DFT results

[DFT (r2SCAN)] RbSc2Zr6Ta2O2N9 [P-3m1]: D_calc = 7.77 g/cm³, energy above the convex hull of competing phases = 70 meV/atom, crystal binding energy relative to isolated atoms = 6.89 eV per atom, density of states at the Fermi level = 0.16 per eV per atom
[DFT (r2SCAN)] KMn2Fe8GaAs4 [P4/m]: D_calc = 6.40 g/cm³, energy above the convex hull of competing phases = 110 meV/atom, crystal binding energy relative to isolated atoms = 3.85 eV per atom, density of states at the Fermi level = 0.42 per eV per atom
[DFT (r2SCAN)] Ti4TaC5 [I4/m]: D_calc = 6.94 g/cm³, energy above the convex hull of competing phases = -1 meV/atom, crystal binding energy relative to isolated atoms = 7.45 eV per atom, density of states at the Fermi level = 0.20 per eV per atom
[DFT (r2SCAN)] CaPdO3 [Pnma]: D_calc = 5.65 g/cm³, energy above the convex hull of competing phases = 41 meV/atom, crystal binding energy relative to isolated atoms = 4.58 eV per atom
[r²SCAN+rVV10] Mg2In2Se5 [R3m]: D_calc = 4.66 g/cm³, energy above the convex hull of competing phases = 40 meV/atom, crystal binding energy relative to isolated atoms = 3.49 eV per atom
[r²SCAN+rVV10] AlGe2Se [R-3m]: D_calc = 4.38 g/cm³, crystal binding energy relative to isolated atoms = 4.07 eV per atom
[DFT (r2SCAN)] phenacite-type germanium(IV) nitride: D_calc = 5.24 g/cm³, crystal binding energy relative to isolated atoms = 4.52 eV per atom [experimental value: Ge3N4 (rhombohedral, R-3): density 5.29 g/cm³ (X-ray)]
[DFT (r2SCAN)] Li6InN3 [P-1]: D_calc = 3.39 g/cm³, crystal binding energy relative to isolated atoms = 3.04 eV per atom